Calculated properties

| crystal | space group | case | functional | remark | result |
|---|---|---|---|---|---|
| amorphous HfO2 with 6.7 OH per nm² | - | reaction C2H5O* + H* → EtOH at a full inhibitor layer of ethanol (bound by EtOH + OH* → C2H5O* + H2O; 5.9 per nm²), 1.19 nm² cell | transition-state theory on HSE06-D3(BJ)//r2SCAN+rVV10 | r2SCAN+rVV10 missed its lab check on layers' densities and losses; one patch of a glass that a learned potential made; the loss may only thin the layer | log10 of net reaction events per site per second at 150 °C, disregarding competing reactions 6.2; log10 of net reaction events per site per second at 250 °C, disregarding competing reactions 8.4; log10 of net reaction events per site per second at 350 °C, disregarding competing reactions 9.5; log10 of net reaction events per site per second at 450 °C, disregarding competing reactions 10.2 |
| N2O adsorbed on CH3-terminated Si(111), with one CH3 on each top Si atom | - | undissociated, 0.87 molecules/nm² | rev-vdW-DF2//r2SCAN+rVV10 | not checked against measurements; at best metastable, as a reacted form is lower in r2SCAN+rVV10 | E_slab+ads − E_slab − E_ads,free -0.13 eV |
| CH2CHCH2 on Al/Co-terminated CoAl(110) | - | - | RPBE//rev-vdW-DF2 | the same calculation in rev-vdW-DF2 missed its lab check | E_form using CH4 gas and H2 gas as references 3.09 eV |
| aqueous conversion of [Sn(HO2)(OH)3(H2O)2] (octahedral, singlet, ligand bound by 1 O, protonated at O) to [Sn(HO2)(OH)3(H2O)] (trigonal bipyramidal, singlet, ligand bound by 1 O, protonated at O) | - | balanced by liquid water; ligand, in any protonation state: peroxide | ωB97M-V/SMD//B3LYP-D4 with no outer waters | not checked against measurements | standard Gibbs free energy change at 25 °C 9.4 kJ/mol |
| gas-phase dissociative electron attachment e⁻ + RuCp(allyl) → Ru(allyl)⁻ + Cp | - | - | ωB97M-V//ωB97X-D3(BJ) | not checked against measurements; a ground state's spin is unsure; spin-contaminated; lacks the spin-orbit correction | E_th (thermochemical, 0 K) 4.06 eV |
| beta-Si3N4 | P6_3/m, no. 176 | hafnium substitutional on silicon, charge -1, spin 1/2, about Cs symmetry, nucleus: Hf with 5 N at 2.00 to 2.72 Å, part of the defect and with the most spin | HSE | - | site spin magnetisation (Voronoi-cell integration) 0.380 electrons; N_s↑ − N_s↓ in the atom's PAW sphere 0.003 electrons; p-orbital spin population in the atom's PAW sphere 0.007 electrons; integrated d spin density inside the atomic PAW sphere 0.298 electrons |
| TiSi | Pnma, no. 62 | (210)-oriented surface, outer planes as cut: Ti2/Si2/Si2/Ti2 at depths of 0.0/0.1/1.8/1.9 Å, axes: 6.5 × 3.6 × 5.0 Å | rev-vdW-DF2 | not checked against measurements | γ_surf 2.73 J/m^2 |
| a-Si2N2O with NH2, OH and NH surface densities of 1.7, 3.4 and 3.4 nm⁻² | - | reaction O-H* + MoF6 → O-MoF5* + HF, 1.18 nm² slab cell, gas phase at 10 Pa | transition-state theory on optB88-vdW//r2SCAN+rVV10 | not checked against measurements; its edge-sharing tetrahedra may be unusually reactive; one patch of a glass that a learned potential made; the slab has a lower form | Arrhenius activation energy for product desorption into the gas phase at 250 °C 0.51 eV; log10[k_des(product) (s⁻¹)] at 250 °C 11.0 |
| Ru (0001), bare | - | reaction Ru(tmm)(CO)3 → Ru(tmm)(CO)2* + CO* (Ru(tmm)(CO)3 = tricarbonyl(trimethylenemethane)ruthenium) at a full inhibitor layer of acetic acid (bound by AcOH → C2H3O2* + ½ H2; 7.6 per nm²), less one molecule per cell,, 1.57 nm² slab cell, gas phase at 10 Pa | transition-state theory on rev-vdW-DF2//r2SCAN+rVV10 | not checked against measurements; from a constrained structure, not a true saddle; the inhibitors move aside, over an unknown barrier; with estimated vibrations | log10(k/s⁻¹) from the adsorbed state at 250 °C -16.8 |
| the gas-phase dissociation AlH2(OSiH3) → AlH2 + SiH3O | - | - | CCSD(T)//ωB97X-D3(BJ) | not checked against measurements | bond dissociation energy at 0 K 5.92 eV |
| Mo(NH3)I(ads) on β-Mo2N(001) (Mo/N-term.) | - | - | optB88-vdW//rev-vdW-DF2 | the same calculation in rev-vdW-DF2 missed its lab check | formation energy w.r.t. Mo(s) + HI(g) + NH3(g) + H2(g) -1.95 eV |
| gaseous Rh(NH2)3⁺ | - | cation of: triamidorhodium | ωB97M-V//ωB97X-D3(BJ) | - | spin multiplicity of the lowest electronic state 2 |